* Lu2Te3 (space group R-3), (11-20) surface, 3.7 Å film: HSE06 ionization potential 5.4 eV
* Rh4CuZnGa2 (space group P4/mmm), Pt substituting for Cu, 1 in 4: r2SCAN lattice constant a 4.231 Å, lattice constant c 5.978 Å, mean distance from the doped site to its 8 nearest neighbours 2.613 Å, change in volume per atom 1.314 %
* ordered Hg0.25Zn0.75S0.25Se0.75 (space group No. 8), (010) surface, 10.0 Å slab: EV93 ionization potential 5.3 eV
* BeCdSe2 (space group P-4m2), neutral F interstitial, 32-atom cell, from the pure elements: r²SCAN+rVV10 formation energy -2.2 eV
* Ge3Si2C (space group No. 156), Ga_Si center (site 1 of 2), sublattice concentration 1/18: LDA (remark: doubtful: it includes the strain energy of another functional's geometry) substitution energy 0.1 eV
* BiSb11Te12 (space group No. 164), middle one of the dopant pairs: LDA (remark: doubtful: it includes the strain energy of another functional's geometry) interaction energy of the pair (negative for attraction) -0.009 eV
* SrTiF5 (space group No. 15), Pb_Ti center, sublattice concentration 1/4: HSE06 (remark: doubtful: it includes the strain energy of another functional's geometry) substitution energy 5.0 eV
* Co3Se4O10Cl2 (space group C2/m), Ga substituting for Co (site 1 of 2), 1 in 6: vdW-DF2 (remark: doubtful: the cells may be in different spin or electronic states, so their differences needn't come from the stated change) net spin moment of the cell 14 μB
* Ag2Al7 (space group P-31m), (11-20) surface, 10.2 Å film: PBEsol surface energy 1.0 J/m²
* Pd6CuZn2 (space group No. 69), H_i[0] center, relative to the pure elements, supercell of 27 atoms: HSE06 (remark: doubtful: it includes the strain energy of another functional's geometry) formation energy -0.3 eV
* Ir2RhPt12 (space group No. 87): PBEsol volume 15 Å³ per atom
* In3Ga2P5 (space group C2), (100) surface, 13.5 Å film: r2SCAN electron affinity 3.3 eV
* LaPdHg (space group No. 157), Co_Pd center (next to 6 Hg and 3 La), sublattice concentration 1/9: HSEsol density of states within about 0.4 eV of the Fermi level 0.548 states/eV per atom, spin polarisation near the Fermi level -0.70 %, net spin moment of the cell 1.904 μB, largest spin moment on one atom 1.974 μB
* Sc2S3 (space group No. 15), (010) surface, 5.4 Å slab: PBEsol electron affinity 3.8 eV
* Mg2MnIr5B2 (space group No. 127): MS1 (remark: not the ground state) density of states within about 0.4 eV of the Fermi level 0.355 states/eV per atom, spin polarisation near the Fermi level 30.21 %, largest spin moment on one atom 3.074 μB
* FeRhNi2 (space group No. 123), Cu_Fe center, x_Cu = 25%: HSE06 density of states within about 0.4 eV of the Fermi level 0.406 states/eV per atom, spin polarisation near the Fermi level -39.29 %, net spin moment of the cell 19.91 μB, largest spin moment on one atom 3.538 μB
* Ta5Ru6Cu (space group No. 71), H_i[0] center, relative to the pure elements, supercell of 24 atoms: HSE06 (remark: doubtful: it includes the strain energy of another functional's geometry) formation energy 0.5 eV
* LaCu2P2 (space group No. 164): r2SCAN formation energy -0.8 eV per atom
* Ag2ClF2 (space group No. 70), (001) surface, 9.5 Å slab: HSE06 calculated band gap 0.0 eV
* BaScAgS2Se (space group No. 63), (110) surface, 11.5 Å slab: PBEsol surface energy 0.5 J/m²
* Sc6IrSb2 (space group No. 189), (10-10) surface, 13.2 Å slab: rMS-RPBEl density of states within about 0.2 eV of the Fermi level 1.093 states/eV per atom
* CuCoS2 (space group No. 166), (11-20) surface, 14.9 Å slab: r²SCAN+rVV10 calculated band gap 0.3 eV
* ZnIr2Sn2 (space group No. 164), (11-20) surface, 8.7 Å slab: r2SCAN density of states within about 0.2 eV of the Fermi level 0.460 states/eV per atom
* ZrTiZnGa (space group I-4m2): vdW-DF2 (remark: doubtful: it includes the strain energy of another functional's geometry) formation energy -0.2 eV per atom